Simulation summary

Formula	Space group	Case	Method	Remark	Result
4H-silicon carbide	P6₃mc	Si-Si pair (Si_C–Si_C), 4H polytype, charge +1, spin 1/2, on the hexagonal site of C and the hexagonal site of C, about Cs symmetry, nucleus: Si with 2 C at 1.81 Å and 2 Si at 2.17 Å, 2.17 Å from the atom with the most spin	PBEsol on HSE06 geometries	-	site spin magnetisation (Voronoi-cell integration) 0.118 electrons
baddeleyite-type hafnium oxide	-	C-Ca pair (C_O–Ca_Hf), charge 0, spin 1, on the O site with 3 Hf at a mean 2.08 Å, about C1 symmetry, nucleus: Hf with 6 O at 2.02 to 2.28 Å and 1 C at 2.51 Å, 2.51 Å from the atom with the most spin	DD-PBE0 on HSE06 geometries	-	site spin magnetisation (Voronoi-cell integration) 0.080 electrons
silicon-I	-	Bi-S pair (Bi_Si–S_Si), charge 0, spin 1/2, about Cs symmetry, nucleus: Si with 1 S at 2.30 Å and 3 Si at 2.33 to 2.36 Å, 4.0 Å from the atom with the most spin	DD-PBE0 on HSE06 geometries	probably depends on the cell's size	site spin magnetisation (Voronoi-cell integration) 0.076 electrons
A-lanthanum oxide	-	Ge-Si pair (Ge_La–Si_La), charge +1, spin 1/2, about C1 symmetry, nucleus: Si with 4 O at 1.64 to 1.67 Å and 2 La at 3.24 to 3.25 Å, part of the defect, 3.73 Å from the atom with the most spin	DD-PBE0 on HSE06 geometries	this charge is never the stable one	site spin magnetisation (Voronoi-cell integration) 0.001 electrons
HZO (HfZrO₄)	Pc	Co replacing Hf, polar orthorhombic phase, Hf and Zr in alternate (001) planes, charge 0, spin 5/2, about C1 symmetry, nucleus: Zr with 7 O at 2.05 to 2.29 Å, 3.65 Å from the atom with the most spin	r2SCAN on HSE06 geometries	a lower, rearranged state exists	site spin magnetisation (Voronoi-cell integration) 0.008 electrons
baddeleyite (zirconia)	-	vanadium replacing Zr, charge 0, spin 1/2, about C1 symmetry, nucleus: Zr with 7 O at 2.07 to 2.28 Å, 3.31 Å from the atom with the most spin	HSE	-	site spin magnetisation (Voronoi-cell integration) 0.003 electrons; site-projected net spin of s character (PAW sphere) 0.001 electrons; d-orbital spin population in the atom's PAW sphere 0.002 electrons
zinc-blende GaAs	F-43m	Te on As's site next to a vacancy of Ga, charge 0, spin 1, about C3v symmetry, nucleus: Ga with 4 As at 2.45 to 2.48 Å, 2.46 Å from the atom with the most spin, mean of 6 alike	r2SCAN on HSE06 geometries	the ground state is unsure; probably depends on the cell's size	site spin magnetisation (Voronoi-cell integration) 0.021 electrons
HfSiO4	I41/amd	P on Si's site next to Ti on Hf's site, charge -3, spin 1, about C1 symmetry, nucleus: P with 3 O at 1.56 to 1.60 Å and 1 Si at 2.33 Å, part of the defect, 2.88 Å from the atom with the most spin	HSE	-	site spin magnetisation (Voronoi-cell integration) 0.011 electrons; p-projected spin magnetization within the atom's PAW sphere 0.001 electrons; d-orbital spin population in the atom's PAW sphere 0.003 electrons